DFT results

Within r2SCAN + transition-state theory with a kT/h prefactor, a Si dangling bond (backed by three Si, a centre of the Pb family) near the interface of SiO<sub>2</sub> on a Si(001) substrate (model #3) (0.9 Å into the Si from interface 1, total charge 0, reaction: Si-H + H2O → Si-OH + H2) (remark: one path at one site in one model; not checked against measurements) is found to have a log10(k<sub>reverse</sub> [s⁻¹]) at 125 °C, incl. ZPE of -9.5 and a log10(k<sub>reverse</sub> [s⁻¹]) at 400 °C, incl. ZPE of -0.1.
Within HSE06 + transition-state theory with a kT/h prefactor, an N dangling bond bonded to two Si, close to the interface of Si<sub>3</sub>N<sub>4</sub> on (001) Si (1.6 Å into the amorphous Si3N4 from interface 2, total charge -1, reaction: N-H → bare N + H in a nearby bond) (remark: one path at one site in one model; the bonds that change differ from those named; the products have a lower arrangement; not checked against measurements) is found to have a log10(k<sub>reverse</sub> [s⁻¹]) at 125 °C, incl. ZPE of 9.3 and a log10(k<sub>reverse</sub> [s⁻¹]) at 400 °C, incl. ZPE of 11.0.